Mg₂PbF₆(112̄0) surface [P3̄1m], 10.6-Å-thick slab
functional: LDA
VBM depth below vacuum: 7.89 eV

FePd₄Pt₄ [C2/m]
functional: PBEsol
mean bond length at the Pt site for 12-fold coordination: 2.746 Å